Calculated properties

Crystal & Space group & System & Method & Result \\
\hline
TaAsP & C2/m & (100) surface, 12.0 Å film & PBE & E$_{surf}$ 1.54 J/m^2 \\
Ge4 Hf1 Si2 Ta2 & P2 & - & SCAN & density of electronic states g(E) within roughly 0.4 eV on either side of the Fermi level 0.244 states/eV per atom \\
VO2 & - & (100) film, about 11 Å thick, with Se for the outermost O & LDA & mean distance to the closest neighbouring atom 1.902 Å; vertical distance between the top and bottom atoms 12.50 Å; distance from a substituted site to the nearest host atom in the film 2.411 Å \\
YNi$_{2}$B$_{2}$C (yttrium nickel borocarbide) & I4/mmm & (100) slab, 5.3-Å-thick slab & PBEsol & mean distance to the closest neighbouring atom 1.819 Å; geometric slab thickness excluding atomic radii 3.712 Å; smallest interatomic separation 1.451 Å \\
InAs (indium monoarsenide) & - & (110)-oriented slab, ca. 9 Å thick & PBE+D3(BJ) & calculated band-gap energy 0.88 eV \\
ZnSnO$_{3}$ (zinc tin trioxide) & C2/m & - & SevenNet-l3i5 (machine-learned potential) & mean atomic volume 14.3 A^3/atom \\
(010) Ge1 O4 Ti1 surface & Cmmm & 13.0-Å-thick slab & WC & CBM depth below vacuum 6.43 eV \\
Ca1 Ge2 Pd2 & I4/mmm & Sn$_\text{Ge}$, 1-in-10 replacement & LDA & density of electronic states g(E) within roughly 0.4 eV on either side of the Fermi level 0.491 states/eV per atom \\